{"compound": "MnC2O6", "space_group": "R-3", "system": "sheet, 2 layers", "method": "HISS", "largest atomic spin magnetic moment [μ_B]": 2.843}
{"compound": "Mg2VO4", "space_group": "Fd-3m", "method": "HSEsol", "largest atomic spin magnetic moment [μ_B]": 0.802}
{"compound": "karrooite (MgTi2O5)", "space_group": "Cmcm", "system": "Ru substituting for Ti, 1 in 12", "method": "DFT (PBEsol)", "remark": "doubtful: two programs disagree under PBEsol", "largest atomic spin magnetic moment [μ_B]": 1.124}
{"compound": "tetragonal Cs2MoOCl5", "space_group": "I4mm", "method": "DFT (PBEsol)", "largest atomic spin magnetic moment [μ_B]": 0.443}
{"compound": "Sc3MoO6", "space_group": "R-3", "method": "SCAN+rVV10", "largest atomic spin magnetic moment [μ_B]": 2.388}
{"compound": "trigonal Sr3HfFe2O9", "space_group": "P-3m1", "system": "manganese substitutional on iron (Mn_Fe), 1 in 6", "method": "PBEsol+U", "remark": "doubtful: the cells may differ in a second way, such as a distortion that only some of them made, so their differences needn't come from the stated change", "largest atomic spin magnetic moment [μ_B]": 3.785}
{"compound": "monoclinic Fe2P2O7", "space_group": "P2_1/c", "system": "(0 1 0) slab, 14.7 Å film", "method": "r2SCAN meta-GGA", "largest atomic spin magnetic moment [μ_B]": 3.554}
{"compound": "tetragonal MnHgC4N4S4", "space_group": "I-4", "method": "r²SCAN+rVV10", "remark": "doubtful: it relaxed to a cell whose proportions differ from the given one's by over 8%", "largest atomic spin magnetic moment [μ_B]": 4.123}